According to LDA, the point defect V_{Al}× (site 3 of 4) in GaAl2As2Sb (#1) (48-atom simulation cell, with respect to the elemental phases) (remark: doubtful: it includes the strain energy of another functional's geometry) has a ΔE_f of 3.31 eV.
At the r2SCAN level, the (010) surface of YB2C (Pbam) (10.2 Å film) shows an average nearest-neighbour interatomic distance of 1.792 Å, a slab thickness d between the centres of the outermost atoms of 9.626 Å and a minimum distance between any two atoms of 1.471 Å.
According to mBEEF, the point defect Sb_{In}× (site 1 of 3) in In3Ga4AlSb8 (#8) (48-atom simulation cell, with respect to the elemental phases) (remark: doubtful: it includes the strain energy of another functional's geometry) has a ΔE_f of 1.49 eV.
At the HSE06 level, the (11-20) surface of MnFeNi2 (R3m) (7.3 Å film) (remark: doubtful: the result may owe much to the strain of another method's geometry) shows a net spin moment of 2.11 μ_B/atom.
According to optB86b-vdW, the (0001) surface of Pd3Zn2Al2 (R-3m) (6.8 Å film) has a density of electronic states g(E) within roughly 0.2 eV on either side of the Fermi level of 0.487 states/eV per atom.
At the r²SCAN+D3(BJ) level, a sheet of HfSn4SSe9 (Cm) (2 layers) shows a cleavage energy E_cl of 0.33 J/m².
At the PBEsol level, the (110) face of MnCo2Ga8 (#65) (slab thickness = 12.8 Å) shows a density of electronic states g(E) within roughly 0.2 eV on either side of the Fermi level of 0.605 states/eV per atom, a spin polarization around the Fermi energy of -19.91 % and a largest local spin magnetic moment μ_spin of 1.620 Bohr magnetons.
At the MS0 level, Sc6PtS2 (#189) shows a density of electronic states g(E) within roughly 0.4 eV on either side of the Fermi level of 0.961 states/eV per atom.
At the r²SCAN+D3(BJ)+SOC level, the (11-20) face of HfAuZn4 (#191) (slab thickness = 4.3 Å) (remark: doubtful: it includes the strain energy of another functional's geometry) shows a surface energy per unit area of 1.52 J/m².
According to TASK, the point defect Cd_{In} in Hf3Fe2In3 (#157) (1/9 substitution) has a density of electronic states g(E) within roughly 0.4 eV on either side of the Fermi level of 0.671 states/eV per atom.
According to HSE06, LaAgMo2O8 (#82) has an a-axis length of 5.391 Å and a unit-cell edge length c of 11.70 Å.
According to PBEsol, the point defect V_{Ni}× in TaNiSi (#189) (27-atom simulation cell, with respect to the elemental phases) has a ΔE_f of 2.28 eV.
According to PBEsol, the point defect Ru_{Rh} in La5Rh2Au (#69) (1/8 substitution) has a substitutional energy of 0.75 eV.
At the PBEsol level, Al2In2PAsSb2 (Amm2) shows a bulk modulus of 57 GPa.
According to MS1, the (001) surface of low-temperature orthorhombic NaCN (Pmmn) (14.6 Å film) has an ionisation energy of 7.54 eV.
According to PBEsol, Mn2AlGa5 (C222) has a ΔE_f of -0.07 eV per atom.